Formula & System & Method & Remark & Result \\
\hline
hydroxylated anatase TiO2(001) at a terminal OH coverage of 4.7 nm⁻² & In atom (bonded to 3 C, and to O of the surface) of intact adsorbed InMe3, adsorption density 0.78 nm⁻² & PBEsol ΔSCF on r²SCAN+rVV10 geometries & its lab check passed, but had no case like this; the real surface's full reconstruction is left out; its calibration, in a metal, may not carry over & In 3d5/2 binding energy (referenced to the vacuum level of the adsorbate-free surface, calibrated to one measured line) 449.09 eV \\
bare In0.5Ga0.5As(110) surface & surface In atom (bonded to 2 As, and to F and Cl of the adsorbate; 0.7 Å below the adsorbate-free surface's top heavy atom) beside reacted ClF3 (split into Cl (on As and In), F (on Ga), F (on In) and F (on Ga and In)), adsorption density 0.69 nm⁻² & r²SCAN ΔSCF on r²SCAN+rVV10 geometries & its lab check passed, but had no case like this; the alloy is an ordered stand-in; its calibration, in a metal, may not carry over; other products may be lower & In 3d5/2 binding energy (referenced to the vacuum level of the adsorbate-free surface, calibrated to one measured line) 449.62 eV \\
TiN(111) with a complete NH monolayer at the would-be N positions & In atom (in C2H6In; bonded to 2 C, and to 2 N of the surface) of the adsorbed product of the step N-H* + InMe3 → N-InMe2* + CH4, adsorption density 1.08 nm⁻² & r²SCAN ΔSCF on r²SCAN+rVV10 geometries & its lab check passed, but had no case like this; an idealized termination; its calibration, in a metal, may not carry over; the product may have lower forms; the hole is probably overscreened in this small cell & In 3d5/2 binding energy (referenced to the Fermi level, calibrated to one measured line) 444.75 eV \\
bare InP(110) surface & surface In atom (bonded to 3 P, and to O of the adsorbate; 2.6 Å below the adsorbate-free surface's top heavy atom) beside reacted RuO4 (split into O3Ru (on In and P) and O (on In and P)), adsorption density 0.68 nm⁻² & PBEsol ΔSCF on r²SCAN+rVV10 geometries & its lab check passed, but had no case like this; its calibration, in a metal, may not carry over; other products may be lower & In 3d5/2 binding energy (referenced to the vacuum level of the adsorbate-free surface, calibrated to one measured line) 449.31 eV \\
amorphous Al2O3 bearing 7.2 OH groups per square nanometer & In atom (in C2H6In; bonded to 2 C, and to 2 O of the surface) of the adsorbed product of the step O-H* + InMe3 → O-InMe2* + CH4, adsorption density 0.90 nm⁻² & PBEsol ΔSCF on r²SCAN+rVV10 geometries & its lab check passed, but had no case like this; one small patch, and a learned potential made the glass; the surface is metastable, as it has a lower form; its calibration, in a metal, may not carry over; the product may have lower forms & In 3d5/2 binding energy (referenced to the vacuum level of the adsorbate-free surface, calibrated to one measured line) 450.12 eV \\
α-cristobalite SiO2(101) surface with 4.9 single silanol groups per nm² & In atom (bonded to 3 I, and to O of the surface) of intact adsorbed InI3, adsorption density 0.61 nm⁻² & PBEsol ΔSCF on r²SCAN+rVV10 geometries & its lab check passed, but had no case like this; its calibration, in a metal, may not carry over & In 3d5/2 binding energy (referenced to the vacuum level of the adsorbate-free surface, calibrated to one measured line) 451.21 eV \\
hydroxylated w-ZnO(0001) with a bridging OH coverage of 5.6 nm⁻² & In atom (bonded to 2 O of the surface) of the adsorbed product of the step O-H* + InCp → O-In* + CpH, adsorption density 0.92 nm⁻² & HSE06 ΔSCF on r²SCAN+rVV10 geometries & its lab check passed, but had no case like this; the slab has an unscreened polarization field; the slab's own field lowers the top's lines by roughly 0.2 eV against the substrate's; its calibration, in a metal, may not carry over; the product may have lower forms & In 3d5/2 binding energy (referenced to the vacuum level of the adsorbate-free surface, calibrated to one measured line) 447.75 eV \\
fluorinated monoclinic HfO2(-111), with 18.3 F per nm² & In atom (bonded to 2 C, and to F of the surface) of intact adsorbed InMe3, coverage 0.76 per nm² & PBEsol ΔSCF on r²SCAN+rVV10 geometries & its lab check passed, but had no case like this; the surface is metastable, as it has a lower form; partly dissociated, with a bond stretched by over 18%; its calibration, in a metal, may not carry over; at best metastable, as a reacted form is lower; a bond of the surface opens & In 3d5/2 binding energy (referenced to the vacuum level of the adsorbate-free surface, calibrated to one measured line) 452.05 eV \\